GaAs (F-43m), S on As's site at the As core of the Frank partial of vacancy type, Burgers vector 1/3⟨111⟩, line along ⟨110⟩, fault plane (111), lowest core structure found, one defect per 16.0 Å of line | HSE06 on r²SCAN geometries (remark: the same calculation in r2SCAN missed its lab check in Si; the clean core has a lower form, which was corrected for; includes the potential of a charged line, which depends on the cell) | binding energy to the dislocation (positive = attractive) at a Fermi level 0.26 eV above the VBM: 0.85 eV | binding energy to the dislocation (positive = attractive) at a Fermi level 1.22 eV above the VBM: 1.42 eV
SiC (P63mc, #186), N_Si at the Si core of the basal-plane 90° Shockley partial dislocation, 4H polytype, Burgers vector 1/3⟨1-100⟩, line along ⟨11-20⟩, glide plane (0001), core structure: glide set, with the single-period reconstruction, one defect per 12.3 Å of line | HSE06 on r²SCAN geometries (remark: the same calculation in r2SCAN missed its lab check in Si; the clean core has a lower form, which was corrected for) | binding energy to the dislocation (positive = attractive) at a Fermi level 0.76 eV above the VBM: 2.73 eV | binding energy to the dislocation (positive = attractive) at a Fermi level 2.61 eV above the VBM: 3.73 eV
Si (Fd-3m, #227), O_Si at the 90° Shockley partial, Burgers vector 1/6⟨112⟩, line along ⟨110⟩, glide plane (111), core structure: glide set, with the double-period reconstruction, one defect per 15.4 Å of line | dielectric-dependent r²SCAN hybrid on r²SCAN geometries (remark: the same calculation in r2SCAN missed its lab check) | defect–dislocation binding energy for q = 0, positive for attraction: 2.14 eV